At the BLYP+D3 level, Cd2Hg3S2Se3 in Cm, monoclinic (remark: doubtful: it includes the strain energy of another functional's geometry) shows an E_form of -0.6 eV/atom.

According to HISS, ZrRhCuSi2(1 0 0) in I-4m2, tetragonal (7.5 Å thick) has a DOS within ~0.2 eV of EF of 0.497 states/eV per atom.

According to EAM (force field), FeNi6 in R-3, rhombohedral has a Hill-averaged shear modulus GH of 100.2 GPa, an E_VRH of 258.7 GPa, a C11 of 378.0 GPa, a C12 of 134.0 GPa, a C13 of 99.73 GPa and a C33 of 431.7 GPa.

At the r2SCAN level, Bi substituting for Se (next to 1 Mg and 3 Zn) in Mg3Cd2ZnSe6 in P3m1 (1 in 24) (remark: doubtful: the moment doesn't fit the electron count, so bands are partly filled on this k-mesh) shows a M_tot per cell of 0.778 Bohr magnetons and a maximum site-projected spin moment of 0.223 Bohr magnetons.

According to SG4, Nb6PtGa in I4/mmm has a DOS within ~0.2 eV of EF of 0.921 states/eV per atom.

According to r2SCAN+D3(BJ)-ATM, Cu_Ge in alpha-PbO2-type GeO2 in Pbcn, orthorhombic (1 of 8 replaced) has a M_tot per cell of 1.014 Bohr magnetons and a maximum site-projected spin moment of 0.661 Bohr magnetons.

At the HSE06 level, the (11-20) surface of PdAuCuSn2 in P3m1 (8.8 Å film) shows a DOS within ~0.2 eV of EF of 0.297 states/eV per atom.

According to r2SCAN, CaZn2Bi2(10-11) in P-3m1, trigonal (10.4 Å thick) has a mean nearest-neighbour distance of 2.805 Å, a slab thickness between the outermost nuclei of 7.989 Å and a smallest interatomic separation of 2.669 Å.